- interstitial O near the SiO2/4H-SiC interfaces on both polar faces, 4H-SiC (0001) Si-face/SiO2, interface 1, 7.2 Å into the 4H-SiC, charge +2 bonded to 1 C and 2 Si, charge -2 bonded to 4 Si: HISS (remark: one site in one model; the same calculation in HSE06 missed its lab check) trap energy E_T − E_V for the 0/-2 transition, with E_V of 4H-SiC 2.90 eV